HSE06 on r2SCAN+rVV10 geometries predicts that NaCl-type Ga0.75Sc0.25N with La substituting 4.17% of the cations (stress-free, one quasi-random Ga34Sc12La2N48 cell) (remark: the same calculation in r2SCAN+rVV10 missed its lab check) has a relative energy with respect to the wurtzite phase of 536.8 meV per formula unit. scalar-relativistic LDA gives a pair of neutral Be and La atoms in vacuum (lowest electronic state found, head-on collision, by centre-of-mass energy) (remark: not checked against measurements) a minimum internuclear distance at a collision energy of 1000 eV of 0.3824 Å and a minimum internuclear distance at a collision energy of 3000 eV of 0.2386 Å. rev-vdW-DF2 predicts that H adatom on clean Cu(100) (coverage 0.99 per nm²) has a shortest bond from adsorbate H to surface Cu of 1.89 Å. DFT-r2SCAN predicts that an additional O atom in a-WSi2 (in one cell, at the highest saddle of the easiest endless path, with nearby atoms Si 1.71, Si 1.77, Si 1.96, W 2.58 Å away, without zero-point energy) (remark: not checked against measurements; the glass itself settled at a site, which makes this unsure; for H in metallic glasses such barriers are mostly above the measured ones; a learned potential made the glass) has a diffusion energy barrier of 2.15 eV. ωB97M-V without VV10//ωB97X-D3(BJ) gives gaseous Rh(acac)(C2H4)2 (name: (acetylacetonato)bis(ethylene)rhodium) a permanent electric dipole moment of 1.35 D. LDA on r2SCAN+rVV10 geometries predicts that a substrate-free (001) film of beta-Ga2O3 (C2/m) made up of 6 cationic layers (indexed on a 12.2 × 3.0 × 5.8 Å cell, at +2% biaxial strain, bare) (remark: not checked against measurements) has an E_surf (mean of both faces, relative to the equally strained crystal) of 1.54 J/m^2, an energy relative to the bulk β (C2/m) phase without strain of 349.8 meV per cation, an energy of the equally strained crystal that it was cut from relative to the bulk β (C2/m) phase without strain of 39.4 meV per cation and an absolute vacuum-level difference between the two surfaces of 0.01 eV. PBE0-D3(BJ)/SMD//B3LYP-D4 predicts that H3O⁺-promoted Si–N hydrolysis of the hydrogen-rich nitride or polysilazane cluster model SiH3-NHSiH3 in water (3 further explicit waters, etchant at 1 mol/L, associative path) (remark: this method missed its lab check) has a free energy of the pre-reaction complex with respect to the isolated reactants at 25 °C of 28.1 kJ mol⁻¹, a ΔG of the adduct intermediate with respect to the separate reactants at 25 °C of 11.6 kJ mol⁻¹ and a free energy of the product complex with respect to the isolated reactants at 25 °C of -26.1 kJ mol⁻¹. transition-state theory on HSE06-D3(BJ)//r2SCAN+rVV10 gives the reaction [C4H9O3P]H* + MoO2Cl2 → [C4H9O3P]MoO2Cl* + HCl at a full inhibitor layer of butylphosphonic acid (bound by BuPO3H2 + OH* → PC4H10O3* + H2O; 5.4 per nm²), less one molecule per cell, on a-Al2O3 (7.2 OH/nm²) (1.11 nm² cell, gas at 10 Pa) (remark: not checked against measurements; no saddle was found; one patch of a glass that a learned potential made; the products lie above the transition state; the reference layer relaxed to a lower form; the slab has a lower form; with estimated vibrations) a log10(net TOF / s⁻¹) at 250 °C, without competing reactions of 2.7, a log10(net TOF / s⁻¹) at 400 °C, without competing reactions of 1.9 and a log10(net TOF / s⁻¹) at 550 °C, without competing reactions of 1.4. scalar-relativistic ωB97M-V predicts that a pair of neutral C and Ag atoms in vacuum (lowest electronic state found, spin-unrestricted) (remark: unlike r2SCAN's) has a net number of unpaired spins at a separation of 1 Å of 1 and a net number of unpaired spins at a separation of 1.1 Å of 1. ωB97M-V//ωB97X-D3(BJ) gives gas-phase elimination of an atomic fluorine anion from AlFI2⁻ to leave AlI2 (remark: not checked against measurements) a dissociation energy D_0 of 4.60 eV. r2SCAN-D4//ωB97X-D3(BJ) gives the removal of one sulfur atom from an isolated SiS2 molecule to leave SiS (remark: not checked against measurements) a bond dissociation energy D_0 of 3.71 eV. ωB97M-V without VV10//ωB97X-D3(BJ) gives gaseous MoMe(CO)2 (name: dicarbonyl(methyl)molybdenum) a permanent electric dipole moment of 5.06 D. r2SCAN+rVV10 gives a freestanding (100)-oriented Hf0.5Zr0.5O2 thin film 6 cation layers thick, cut from the ferroelectric orthorhombic Pca2_1 phase (polar axis c, Hf and Zr in alternate planes, with 2 HF taken up on each face per 26 Å² cell) (remark: not checked against measurements) a layer-resolved ECoN, cation layer 1 from the positive (P+) polar surface of 6.8, a layer-resolved ECoN, cation layer 2 from the positive (P+) polar surface of 6.8, a layer-resolved ECoN, cation layer 3 from the positive (P+) polar surface of 6.8, a layer-resolved ECoN, cation layer 4 from the positive (P+) polar surface of 6.8, a layer-resolved ECoN, cation layer 5 from the positive (P+) polar surface of 6.8 and a layer-resolved ECoN, cation layer 6 from the positive (P+) polar surface of 6.7. rev-vdW-DF2 gives adsorbed Ta(HBr)N on ε-TaN(10-11) (N termination) (remark: this method missed its lab check) an E_f (vs. Ta(s), HBr(g), NH3(g), H2(g)) of -1.03 eV. rev-vdW-DF2//r2SCAN+rVV10 predicts that the reaction AcOH → OAc* + H* (by O-H scission; AcOH = acetic acid) on disordered RuO2 layer on Ru(0001), with 3.8 OH per nm² (a model of ruthenium's native oxide) (1.57 nm² cell) (remark: not checked against measurements; its electronic state is in doubt; one patch of a glass that a learned potential made) has an adsorbed-product state energy with respect to the isolated reactants of -1.23 eV. rev-vdW-DF2 predicts that the reaction Cu(hfac)2(g) + 2 [AlCl3]2(g) + 4 H2(g) → CuAl2(s) + 2 Al(hfac)Cl2(g) + 8 HCl(g) (hfac: hexafluoroacetylacetonate) (remark: this method missed its lab check, putting depositions too far uphill) has a reaction energy without zero-point or thermal corrections of 5.08 eV, a free energy change of the reaction at 200 °C, 1 bar of each gas of 2.86 eV, a free energy change of the reaction at 300 °C, 1 bar of each gas of 2.40 eV and a free energy change of the reaction at 400 °C, 1 bar of each gas of 1.95 eV. DFT (LDA) predicts that tetragonal (P42/nmc) ZrO2 with Sn on 6.25% of the cation sites and uncompensated vacancies on 3.12% of the O sites (stress-free, one quasi-random Zr30Sn2O62 cell) (remark: the same calculation in r2SCAN+rVV10 missed its lab check) has an average clamped static dielectric constant of 39.7, a lowest principal clamped static permittivity ε^S of 21.5, an intermediate principal value of the clamped static dielectric tensor of 45.3 and a highest principal static relative permittivity at constant strain of 52.3. r2SCAN ΔSCF on r2SCAN+rVV10 geometries gives an F atom (in F2N; bonded to N; accepting an H bond from O) of reacted NF3 (split into F2N (on Ti) and F (on Ti)) on TiN(111), with a full layer of O in the places of the next N, and H on one O in three (coverage 1.08 per nm²) (remark: its lab check passed, but had no case like this; an idealized termination; other products may be lower) a F 1s binding energy (referenced to the Fermi level, calibrated to one measured line) of 686.47 eV. DFT-r2SCAN predicts that the V_Si–O complex in IrSi (space group Pnma, orthorhombic) (O next to 2 Si and 1 Ir) has a minimum O-Si distance of 1.82 Å, a minimum O-Ir distance of 2.14 Å and an off-centre distance of oxygen from the closest ideal silicon site (vacated) of 1.00 Å. ωB97M-V//ωB97X-D3(BJ) predicts that gaseous Mn(allyl)2 (name: bis(allyl)manganese) (remark: a ground state's spin is unsure) has a ground-state 2S + 1 value of 4. DFT-HSE06 predicts that O_i near the SiO2/Si0.75Ge0.25(110) interface, Si0.75Ge0.25 strained to Si (0.3 Å into the Si0.75Ge0.25 from interface 1, bonded to 2 Si at charge 0) (remark: one site in one model) has a net spin polarization N↑ − N↓ in charge state 0 of 0.00 μ_B, a length of the shortest bond formed by the O atom, with Si, charge state 0 of 1.614 Å and a Q(O) from IAO analysis, charge state 0 of -0.89 e. DFT-PBEsol gives the band of the antisymmetric Si-Cl stretch of Cl bonded to Si (one mode per cell) at the reacting site after the step SiH2Cl2(g) → SiHCl2* + H* (at the two atoms of one dimer (bare Si and bare Si)) on adsorbate-free Si(001)-(2x1) (2.4 nm² cell) (remark: not checked against measurements; the product may have lower forms; rough, from few k-points) a sum of the two in-plane components of the infrared intensity per cell of 120 km/mol. PBE0-D3(BJ)//ωB97X-D3(BJ) predicts that the gas-phase dissociative ionization e⁻ + Zr(vinyl)Cl3 → ZrCl3 + C2H3⁺ + 2 e⁻ (remark: not checked against measurements) has a thermodynamic threshold energy at 0 K of 12.01 eV. a mean-field microkinetic model on rev-vdW-DF2 (worse than guessing on published processes) gives Ir thermal ALD on Ir(111) with Ir(Me-amd)(CO)2 precursor and HCOOH co-reactant (doses: 10 Pa for 2 s then 100 Pa for 10 s, with 5 s purges, Me-amd: N,N'-dimethylacetamidinate) (remark: this model missed its lab check; the model has no sink for the precursor's carbon, so any that stays limits growth; by-products leave only because the model's crowding weakens their binding; unlimited, CVD-like growth from an endless supply of gas, with solid C favoured) a net Ir gain per ALD cycle at a substrate temperature of 400 °C of 180 atoms/nm².